| formula | space group | theory | remark | result |
|---|---|---|---|---|
| orthorhombic SrGaP | Pnma | HSE06 hybrid DFT | without scattering by electrons; metallic, and in good metals electrons carry most of the heat; the lattice part leaves out scattering by electrons, so may be too high | lattice thermal conductivity along a at 300 K by the Boltzmann equation in HSE06 3.23 W/(m K); lattice thermal conductivity along b at 300 K by the Boltzmann equation in HSE06 5.30 W/(m K); lattice thermal conductivity along c at 300 K by the Boltzmann equation in HSE06 3.25 W/(m K); mean lattice thermal conductivity with one isotope of each element at 300 K by the Boltzmann equation in HSE06 3.94 W/(m K); lattice thermal conductivity in its best direction at 300 K by the Boltzmann equation in HSE06 5.30 W/(m K) |
| double perovskite barium indium niobate | - | HSE06 hybrid DFT | - | lattice thermal conductivity along a at 300 K by the Boltzmann equation in HSE06 4.92 W/(m K); lattice thermal conductivity along b at 300 K by the Boltzmann equation in HSE06 4.92 W/(m K); lattice thermal conductivity along c at 300 K by the Boltzmann equation in HSE06 4.92 W/(m K); free path beyond which half of the heat is carried at 300 K by the Boltzmann equation in HSE06 7.1 nm; mean lattice thermal conductivity with one isotope of each element at 300 K by the Boltzmann equation in HSE06 4.93 W/(m K); share of the heat-carrying phonons' scattering that is by four-phonon collisions at 300 K by the Boltzmann equation in HSE06 16.3 % |
| tetragonal BeZnGe2Sb4 | I-42m | HSE06 hybrid DFT | without scattering by electrons; metallic, and in good metals electrons carry most of the heat; the lattice part leaves out scattering by electrons, so may be too high | lattice thermal conductivity along a at 300 K by the Boltzmann equation in HSE06 27.81 W/(m K); lattice thermal conductivity along b at 300 K by the Boltzmann equation in HSE06 27.81 W/(m K); lattice thermal conductivity along c at 300 K by the Boltzmann equation in HSE06 24.49 W/(m K); mean lattice thermal conductivity with one isotope of each element at 300 K by the Boltzmann equation in HSE06 27.74 W/(m K); lattice thermal conductivity in its best direction at 300 K by the Boltzmann equation in HSE06 27.81 W/(m K) |
| monoclinic Sb2SiO5 | C2/c | HSE06 hybrid DFT | - | lattice thermal conductivity along a at 300 K by the Boltzmann equation in HSE06 2.34 W/(m K); lattice thermal conductivity along b at 300 K by the Boltzmann equation in HSE06 2.14 W/(m K); lattice thermal conductivity along c at 300 K by the Boltzmann equation in HSE06 4.73 W/(m K); free path beyond which half of the heat is carried at 300 K by the Boltzmann equation in HSE06 6.6 nm; mean lattice thermal conductivity with one isotope of each element at 300 K by the Boltzmann equation in HSE06 3.06 W/(m K); share of the heat-carrying phonons' scattering that is by four-phonon collisions at 300 K by the Boltzmann equation in HSE06 12.3 % |